r²SCAN+rVV10 predicts that AsCl6Rb3 (P21/c) has a mean Bader effective charge QB of Rb of 0.87 e, a mean Bader effective charge QB of As of 1.38 e and a mean Bader effective charge QB of Cl of -0.66 e.
r2SCAN meta-GGA gives Cu10S13Sb4Zn2 (I-42m) a mean Bader effective charge QB of Cu of 0.51 e, a mean Bader effective charge QB of Zn of 0.86 e, a mean Bader effective charge QB of Sb of 1.09 e and a mean Bader effective charge QB of S of -0.86 e.
r2SCAN meta-GGA gives CoCrGe (P63/mmc) a mean Bader effective charge QB of Cr of 0.76 e, a mean Bader effective charge QB of Co of -0.41 e and a mean Bader effective charge QB of Ge of -0.36 e.
r2SCAN meta-GGA predicts that BaIrSr4 (C2/m) has a mean Bader effective charge QB of Ba of 0.17 e, a mean Bader effective charge QB of Sr of 0.61 e and a mean Bader effective charge QB of Ir of -2.48 e.
r²SCAN+U predicts that F6MnSn (R-3) has a mean Bader effective charge QB of Mn of 1.71 e, a mean Bader effective charge QB of Sn of 2.86 e and a mean Bader effective charge QB of F of -0.76 e.
r2SCAN meta-GGA gives CrCuGa2Ir4 (P4/mmm) a mean Bader effective charge QB of Cr of 1.13 e, a mean Bader effective charge QB of Ir of -0.78 e, a mean Bader effective charge QB of Cu of 0.33 e and a mean Bader effective charge QB of Ga of 0.83 e.
r2SCAN meta-GGA gives CePtAl5 (P4/mmm) a mean Bader effective charge QB of Ce of 0.88 e, a mean Bader effective charge QB of Pt of -4.53 e and a mean Bader effective charge QB of Al of 0.73 e.
r2SCAN meta-GGA predicts that VNiRhPt (I-4m2) has a mean Bader effective charge QB of V of 1.33 e, a mean Bader effective charge QB of Ni of 0.04 e, a mean Bader effective charge QB of Rh of -0.45 e and a mean Bader effective charge QB of Pt of -0.93 e.
r2SCAN meta-GGA gives Ga3Nb12Pd (Pmmm) a mean Bader effective charge QB of Nb of 0.35 e, a mean Bader effective charge QB of Pd of -1.53 e and a mean Bader effective charge QB of Ga of -0.90 e.
r2SCAN meta-GGA gives Pd4Au4In (I4/mmm) a mean Bader effective charge QB of Pd of -0.08 e, a mean Bader effective charge QB of Au of -0.16 e and a mean Bader effective charge QB of In of 0.96 e.
r2SCAN meta-GGA gives Ge2Pt7Zn (I4/mmm) a mean Bader effective charge QB of Pt of -0.36 e, a mean Bader effective charge QB of Zn of 0.83 e and a mean Bader effective charge QB of Ge of 0.85 e.
r²SCAN+rVV10 gives ErRbTe3Zn (Cmcm) a mean Bader effective charge QB of Rb of 0.80 e, a mean Bader effective charge QB of Er of 1.80 e, a mean Bader effective charge QB of Zn of 0.53 e and a mean Bader effective charge QB of Te of -1.04 e.